Computed values

We ran rev-vdW-DF2 on the ligand-dissociation step Ru(cyclo[CCHCHCHCH])* ⟶ Ru* + cyclo[CCHCHCHCH]* at the Ru(0001) surface (remark: this method missed its lab check) and found that its activation barrier from the adsorbed reactant is 0.80 eV. When the formation of CH3C(O)CC(CH3)O* and H* from acac* on the Mo(110) slab (acac: acetylacetonate) is calculated with rev-vdW-DF2 (remark: this method missed its lab check), the activation barrier from the adsorbed reactant is 0.48 eV.